* V_O near the a-Al2O3/bixbyite-In2O3(001) interface, 0.1 Å into the amorphous Al2O3 from interface 1, total charge +2, reaction: H in the O vacancy + H on a nearby anion → the vacancy + H2: hybrid DFT (HSE06) (remark: one path at one site in one model; an end point may not be fully relaxed; may include a change elsewhere in the stack; more than one step, with one saddle converged; the path dips below its end; not checked against measurements) reverse reaction barrier 0.28 eV
* e + YF3 → F + YF2+ + 2e (dissociative ionization, gas phase): ωB97M-V//ωB97X-D3(BJ) (remark: not checked against measurements) thermodynamic threshold energy at 0 K 13.12 eV
* adsorbed HCHO on Si-terminated NbSi2(10-12): rev-vdW-DF2 (remark: this method missed its lab check on binding energies; the surface itself rearranges) Gibbs free energy change on adsorption (harmonic) at 200 °C and 10 Pa -0.57 eV, Gibbs free energy change on adsorption (harmonic) at 300 °C and 10 Pa -0.30 eV, Gibbs free energy change on adsorption (harmonic) at 400 °C and 10 Pa -0.04 eV
* a-GaZnO (Ga:Zn = 5:1), O atom (bonded to 3 Ga at 1.84 to 1.94 Å), defect-free, quenched sample 2: LAK on r2SCAN geometries (remark: such values missed their lab check; a learned potential made the glass) oxygen-17 quadrupolar coupling C_Q 4.01 MHz
* the gas-phase dissociative ionization e⁻ + MoF4(NH2) → MoF3(NH2)⁺ + F + 2 e⁻: PBE0-D3(BJ)//ωB97X-D3(BJ) (remark: not checked against measurements) thermodynamic threshold energy at 0 K 12.63 eV
* tetragonal (P42/nmc) Hf0.5Zr0.5O2 with Ga on 12.5% of the cation sites and Nb on 12.5% of the cation sites, stress-free, one quasi-random Hf12Zr12Ga4Nb4O64 cell: r2SCAN+rVV10 (remark: the tetragonal cell is distorted, and is tetragonal only on average) average Born effective charge of Ga 3.49 e, average Born effective charge of Hf 5.30 e, average Born effective charge of Zr 5.37 e, average Born effective charge of Nb 6.27 e, average Born effective charge of O -2.61 e
* underdense amorphous InGaZnO4 of density 5.24 g/cm³, In atom (with a share of the trapped electrons; neighbours O at 2.12, 2.14, 2.39 and 2.43 Å; nearest metal Ga at 2.64 Å; 1.92 Å from the defect) at an O vacancy (charge 0; the missing O was bonded to 1 In, 1 Ga and 2 Zn; nearest metals Ga at 1.5 Å, In at 1.9 Å, Zn at 2.4 Å, Zn at 2.5 Å and Zn at 3.6 Å): HSE06 ΔSCF on r2SCAN geometries (remark: not checked against measurements; a learned potential made the glass) XPS chemical shift ΔEb of the In 3d level relative to its mean in the defect-free film 0.01 eV
* bare hexagonal La2O3(0001) surface, O atom (in CH3O; bonded to C, and to 3 La of the surface; accepting an H bond from O) of reacted MeOH (split into CH3O (on La) and H (on La and O)), coverage 0.83 per nm²: r2SCAN ΔSCF on r2SCAN+rVV10 geometries (remark: its lab check passed, but had no case like this; the substrate's O line converged slowly; other products may be lower; a little less sure, as it converged slowly) oxygen 1s core-electron binding energy shift (ΔCEBE) from the same level in the substrate 1.89 eV, ΔBE_final(O 1s) vs. substrate peak 1.12 eV
* bare Cu(111), reaction HfCp(NMe2)3 → C11H22HfN3* + H* (by C-H scission; HfCp(NMe2)3 = (cyclopentadienyl)tris(dimethylamido)hafnium) at a full inhibitor layer of iodoethane (bound by EtI → C2H5* + I*; 2.7 per nm²), 1.48 nm² cell: optB88-vdW//r2SCAN+rVV10 (remark: not checked against measurements; an unconfirmed saddle; the inhibitors move aside, over an unknown barrier) TS energy relative to separated reactants -0.06 eV, activation energy from the adsorbed state 0.90 eV, ΔETS, inhibited minus uninhibited surface, each at its best site 0.48 eV
* a-InGaZnO (In:Ga:Zn = 1:3:6), O atom (neighbours Ga at 1.78 Å (which has 4 O), Zn at 1.91 Å (4 O), In at 2.08 Å (6 O)), defect-free, quenched sample 2, 1 eV broadening, energy scale calibrated to ZnO's measured peak: r2SCAN with a full core hole (remark: not checked against measurements; a learned potential made the glass) O K-edge XANES peak height (absolute cross section, peak 1 of 2) 0.86 Mb, O K-edge absorption cross section at the 2nd of 2 peaks 0.59 Mb
* α-cristobalite SiO2(101) with 4.9 single Si-OH groups per nm², reaction O-WCl4* + AlHMe2 → O-WHCl3* + AlMe2Cl (ligand swap with a co-reactant; following O-H* + WCl5 → O-WCl4* + HCl; the grafted W is bonded to one O and one OH of the surface), 1.63 nm² cell: r2SCAN+rVV10 d(W-H) of the new bond, product 1.67 Å
* gaseous Ag(dmae), name: (2-dimethylaminoethoxo)silver: ωB97M-V//ωB97X-D3(BJ) (remark: not checked against measurements) vertical ionisation energy (VIE) 7.45 eV, ionization energy (adiabatic) 7.15 eV, EA_v 0.49 eV, adiabatic electron affinity (anion optimises to a rearranged structure) 0.82 eV, vertical detachment energy of the rearranged anion 1.35 eV